First-principles data

Te (Pm-3m), (001) surface, 9.5 Å film
functional: optB88-vdW
remark: doubtful: it includes the strain energy of another functional's geometry
surface energy σ: 0.35 J/m2

Co8Ge3Si5 (R3), neutral B interstitial, 64-atom cell, from the pure elements
functional: r2SCAN+rVV10
defect formation enthalpy ΔH_f: 2.63 eV